Simulation summary

Q: What does r2SCAN give for Ca2Ir2Zn3Al [Cm]?
A: The R at λ = 450 nm is 58 %, the R at λ = 550 nm is 60 %, the R at λ = 633 nm is 58 % and the R at λ = 650 nm is 58 %.

Q: What does r2SCAN give for Tm2Ni2In [Cmmm]?
A: The R at λ = 450 nm is 49 %, the R at λ = 550 nm is 52 %, the R at λ = 633 nm is 59 % and the R at λ = 650 nm is 59 %.

Task: estimate the r2SCAN result for Ti4RuAg [P4/mmm].
Answer: R at λ = 450 nm 56 %, R at λ = 550 nm 59 %, R at λ = 633 nm 59 % and R at λ = 650 nm 58 %

Task: estimate the r2SCAN result for Mg10Ag3Ga3 [P-62m].
Answer: R at λ = 450 nm 81 %, R at λ = 550 nm 79 %, R at λ = 633 nm 80 % and R at λ = 650 nm 80 %

Q: What does r2SCAN give for V5Ru6Rh [Immm]?
A: The R at λ = 450 nm is 68 %, the R at λ = 550 nm is 66 %, the R at λ = 633 nm is 65 % and the R at λ = 650 nm is 65 %.

Q: What does r2SCAN give for YNi2Al2 [I4/mmm]?
A: The R at λ = 450 nm is 46 %, the R at λ = 550 nm is 49 %, the R at λ = 633 nm is 59 % and the R at λ = 650 nm is 61 %.

Task: estimate the r2SCAN result for Pt3In2As [Cmcm].
Answer: R at λ = 450 nm 50 %, R at λ = 550 nm 56 %, R at λ = 633 nm 60 % and R at λ = 650 nm 61 %

Q: What does r2SCAN give for Y2Pt3AuGe4 [P-4m2]?
A: The R at λ = 450 nm is 44 %, the R at λ = 550 nm is 42 %, the R at λ = 633 nm is 53 % and the R at λ = 650 nm is 54 %.

Task: estimate the r2SCAN+rVV10 result for LiLaBi2 [P4/nmm].
Answer: R at λ = 450 nm 43 %, R at λ = 550 nm 43 %, R at λ = 633 nm 40 % and R at λ = 650 nm 40 %

Q: What does r2SCAN give for Ta3Ru4Sn [Pmmm]?
A: The R at λ = 450 nm is 55 %, the R at λ = 550 nm is 56 %, the R at λ = 633 nm is 51 % and the R at λ = 650 nm is 51 %.

Task: estimate the r2SCAN result for Mo5Mn [Cmmm].
Answer: R at λ = 450 nm 56 %, R at λ = 550 nm 61 %, R at λ = 633 nm 64 % and R at λ = 650 nm 65 %

Q: What does r2SCAN give for HfTa6Mo2 [C2/m]?
A: The R at λ = 450 nm is 49 %, the R at λ = 550 nm is 49 %, the R at λ = 633 nm is 53 % and the R at λ = 650 nm is 55 %.

Q: What does r2SCAN give for LaMgAl [P63mc]?
A: The R at λ = 450 nm is 58 %, the R at λ = 550 nm is 60 %, the R at λ = 633 nm is 51 % and the R at λ = 650 nm is 51 %.

Task: estimate the r2SCAN result for TiNbSn4 [I4/mcm].
Answer: R at λ = 450 nm 47 %, R at λ = 550 nm 48 %, R at λ = 633 nm 50 % and R at λ = 650 nm 51 %

Q: What does r2SCAN give for MgHfAs2 [R-3m]?
A: The R at λ = 450 nm is 29 %, the R at λ = 550 nm is 45 %, the R at λ = 633 nm is 57 % and the R at λ = 650 nm is 57 %.

Q: What does r2SCAN give for LaRhCuSn2 [P21/m]?
A: The R at λ = 450 nm is 40 %, the R at λ = 550 nm is 46 %, the R at λ = 633 nm is 49 % and the R at λ = 650 nm is 52 %.

Task: estimate the r2SCAN result for LaZn11Ge [C2/m].
Answer: R at λ = 450 nm 72 %, R at λ = 550 nm 74 %, R at λ = 633 nm 73 % and R at λ = 650 nm 73 %

Q: What does r2SCAN give for MgIrPtIn [F-43m]?
A: The R at λ = 450 nm is 45 %, the R at λ = 550 nm is 54 %, the R at λ = 633 nm is 57 % and the R at λ = 650 nm is 58 %.

Task: estimate the r2SCAN result for LaMg2PtIn [I4mm].
Answer: R at λ = 450 nm 52 %, R at λ = 550 nm 58 %, R at λ = 633 nm 63 % and R at λ = 650 nm 64 %

Q: What does r2SCAN give for Hf5MnZn4 [P4/mmm]?
A: The R at λ = 450 nm is 51 %, the R at λ = 550 nm is 55 %, the R at λ = 633 nm is 55 % and the R at λ = 650 nm is 55 %.

Q: What does r2SCAN give for Ti3ON [R3c]?
A: The R at λ = 450 nm is 48 %, the R at λ = 550 nm is 50 %, the R at λ = 633 nm is 48 % and the R at λ = 650 nm is 48 %.

Task: estimate the r2SCAN result for Sr2Pt3GaSi4 [P-4m2].
Answer: R at λ = 450 nm 49 %, R at λ = 550 nm 51 %, R at λ = 633 nm 59 % and R at λ = 650 nm 60 %

Task: estimate the r2SCAN result for Mg5Bi [Pmmn].
Answer: R at λ = 450 nm 76 %, R at λ = 550 nm 78 %, R at λ = 633 nm 78 % and R at λ = 650 nm 78 %

Task: estimate the r2SCAN result for Mg5Ga [P-6m2].
Answer: R at λ = 450 nm 87 %, R at λ = 550 nm 89 %, R at λ = 633 nm 88 % and R at λ = 650 nm 88 %

Task: estimate the r2SCAN result for Mg5Rh2AgBi2 [P4/mbm].
Answer: R at λ = 450 nm 62 %, R at λ = 550 nm 66 %, R at λ = 633 nm 66 % and R at λ = 650 nm 67 %

Task: estimate the r2SCAN result for Ti3NbNi12 [P4/mmm].
Answer: R at λ = 450 nm 69 %, R at λ = 550 nm 63 %, R at λ = 633 nm 68 % and R at λ = 650 nm 67 %

Task: estimate the r2SCAN result for La2Ir12P7 [P-6].
Answer: R at λ = 450 nm 47 %, R at λ = 550 nm 48 %, R at λ = 633 nm 47 % and R at λ = 650 nm 47 %

Task: estimate the r2SCAN result for RhPtCuSn [F-43m].
Answer: R at λ = 450 nm 39 %, R at λ = 550 nm 46 %, R at λ = 633 nm 55 % and R at λ = 650 nm 57 %

Task: estimate the r2SCAN result for La5Ge2C2 [Pbam].
Answer: R at λ = 450 nm 48 %, R at λ = 550 nm 50 %, R at λ = 633 nm 49 % and R at λ = 650 nm 49 %

Q: What does r2SCAN give for Ir2ZnIn [Fm-3m]?
A: The R at λ = 450 nm is 47 %, the R at λ = 550 nm is 50 %, the R at λ = 633 nm is 48 % and the R at λ = 650 nm is 48 %.

Q: What does r2SCAN give for Sr3AlTi2O9 [P-3m1]?
A: The R at λ = 450 nm is 14 %, the R at λ = 550 nm is 12 %, the R at λ = 633 nm is 10 % and the R at λ = 650 nm is 10 %.

Task: estimate the r2SCAN result for Zr4NiGe [I422].
Answer: R at λ = 450 nm 53 %, R at λ = 550 nm 51 %, R at λ = 633 nm 58 % and R at λ = 650 nm 60 %